First-principles data

We ran DD-r2SCAN on silicon-site phosphorus complexed with silicon-site phosphorus in low quartz (silicon(IV) oxide) (total magnetic moment 1 μB for q = -1 and 0 μB for q = -2, metastable configuration at q = -1) (remark: one charge is never the lowest (negative U); such values missed their lab check) and found that its classical (Franck-Condon) emission energy for radiative electron capture at charge -1 is 1.10 eV, its vertical photoionisation energy for electron release from charge state -2 is 5.07 eV, its vertical photoluminescence energy for hole capture at charge -2 is 5.51 eV and its E_opt (vertical), hole photoionization to the valence band from charge -1 is 9.48 eV.
When a Cl atom (bonded to B; accepting an H bond from N; one of 2 alike) of intact adsorbed BCl3 on aminated m-HfO2(001) with 3.8 bridging NH2/nm² and 3.8 bridging OH/nm² (surface coverage 0.95 nm⁻²) is calculated with PBEsol ΔSCF on r2SCAN+rVV10 geometries (remark: its lab check passed, but had no case like this; the surface is metastable, as it has a lower form), the binding energy Eb of the chlorine 2p3/2 level with respect to the vacuum level of the surface without adsorbates (calibrated to one measured line) is 203.52 eV.